- gas-phase dissociation SiF3(dmae) → SiF3 + dmae, dmae: 2-dimethylaminoethoxo: ωB97M-V//ωB97X-D3(BJ) (remark: not checked against measurements) bond strength (BDE, 0 K) 5.65 eV